DFT results

Q: What does r2SCAN+rVV10 give for La₂SbN (Pnma, no. 62)?
A: The distance to the next valence band is 0.00 eV.

Q: What does r2SCAN+rVV10 give for KNaAgSb (P2₁/m, no. 11)?
A: The distance to the next valence band is 0.00 eV.

Task: estimate the r2SCAN result for calcium carbide (C2/m, no. 12).
Answer: distance to the next valence band 1.26 eV

Task: estimate the r2SCAN+U result for Li2NiO2 (Immm).
Answer: distance to the next valence band 0.33 eV

Q: What does r2SCAN give for CaLaPH2 (Cmcm)?
A: The distance to the next valence band is 0.57 eV.

Q: What does r2SCAN give for CaZrGe2O7 (C2)?
A: The distance to the next valence band is 0.12 eV.

Task: estimate the r2SCAN result for AgCu₂PS₄ (I4̄2m, no. 121).
Answer: distance to the next valence band 0.01 eV

Q: What does r2SCAN+U give for YCo₄Au₃O₁₂ (Im3̄, no. 204)?
A: The distance to the next valence band is 0.27 eV.

Task: estimate the r2SCAN+rVV10 result for SbI₂F₆ (P1̄, no. 2).
Answer: distance to the next valence band 0.47 eV

Task: estimate the r2SCAN result for CaP₂ (P2₁/c, no. 14).
Answer: distance to the next valence band 0.22 eV

Q: What does r2SCAN+rVV10 give for BiCuS₂ (R3̄m, no. 166)?
A: The distance to the next valence band is 0.41 eV.

Q: What does r2SCAN+rVV10 give for C₁₆H₁₈N₂ (P1̄, no. 2)?
A: The distance to the next valence band is 0.07 eV.

Q: What does r2SCAN+rVV10 give for antimony pentachloride (P6₃/mmc, no. 194)?
A: The distance to the next valence band is 0.00 eV.

Q: What does r2SCAN give for HoAlTeO₆ (P3̄1c, no. 163)?
A: The distance to the next valence band is 0.00 eV.

Task: estimate the r2SCAN+rVV10 result for Cs3Cd2Cl7 (I4/mmm).
Answer: distance to the next valence band 0.00 eV

Task: estimate the r2SCAN+rVV10 result for C₄H₉NO₂S (P1̄, no. 2).
Answer: distance to the next valence band 0.09 eV

Task: estimate the r2SCAN result for Al₅O₃N₃ (Pmm2, no. 25).
Answer: distance to the next valence band 0.51 eV

Q: What does r2SCAN+rVV10 give for C₁₂H₁₅N₃S (P1̄, no. 2)?
A: The distance to the next valence band is 0.10 eV.

Task: estimate the r2SCAN+rVV10 result for C₉H₁₂N₄O (P1̄, no. 2).
Answer: distance to the next valence band 0.15 eV

Q: What does r2SCAN+rVV10 give for Li₂HfBr₆ (P3̄1m, no. 162)?
A: The distance to the next valence band is 0.02 eV.

Task: estimate the r2SCAN result for Li₃CuO₃ (P4₂/mnm, no. 136).
Answer: distance to the next valence band 0.00 eV

Task: estimate the r2SCAN result for Y₃ScS₆ (Pnnm, no. 58).
Answer: distance to the next valence band 0.06 eV

Q: What does r2SCAN+rVV10 give for sodium tetraselenide (I4̄2d, no. 122)?
A: The distance to the next valence band is 0.00 eV.

Task: estimate the r2SCAN+rVV10 result for C6H6N10O10 (P21/c).
Answer: distance to the next valence band 0.00 eV

Task: estimate the r2SCAN+rVV10 result for C₁₀H₈N₁₄O₁₀ (P1̄, no. 2).
Answer: distance to the next valence band 0.37 eV

Q: What does r2SCAN give for K₃SeF₇ (P4/mbm, no. 127)?
A: The distance to the next valence band is 0.00 eV.

Q: What does r2SCAN+rVV10 give for C14H10FNO2 (P-1)?
A: The distance to the next valence band is 0.11 eV.

Q: What does r2SCAN+rVV10 give for C₇H₁₈Br₂N₄OPdS (P1̄, no. 2)?
A: The distance to the next valence band is 0.00 eV.

Q: What does r2SCAN give for Cs₂SbF₅ (Cmcm, no. 63)?
A: The distance to the next valence band is 0.00 eV.

Q: What does r2SCAN give for BaB₂TeO₆ (R3̄, no. 148)?
A: The distance to the next valence band is 1.61 eV.

Q: What does r2SCAN+rVV10 give for C₁₀H₁₀Cl₂N₆O₂Zn (P2₁/m, no. 11)?
A: The distance to the next valence band is 0.00 eV.

Task: estimate the r2SCAN result for LiBa3TaO6 (R-3c).
Answer: distance to the next valence band 0.00 eV